Calculated properties

We ran PBEsol on the band of the umbrella of SiH3 bonded to O (one mode per cell) at the reacting site after the step O-H* + SiH3(NiPr2) → O-SiH3* + HNiPr2 on α-cristobalite SiO2(101) surface with 4.9 single silanol groups per nm² (computational cell 1.6 nm² in area) (remark: not checked against measurements; the product may have lower forms; rough, from few k-points) and found that its integrated IR absorption intensity per cell, summed over both in-plane polarisations is 29 km/mol.
We ran PBEsol on the band of the Ge-H stretch of GeH bonded to Ge and two Si (one mode per cell) at the reacting site after the step SnH4(g) → SnH3* + H* (at the two atoms of one dimer (bare Ge and bare Ge)) on otherwise hydrogen-saturated 2×1 silicon (001) surface (computational cell 2.4 nm² in area) (remark: not checked against measurements; the product may have lower forms) and found that its IR band intensity per simulation cell (electric field along the surface normal) is 17 km/mol.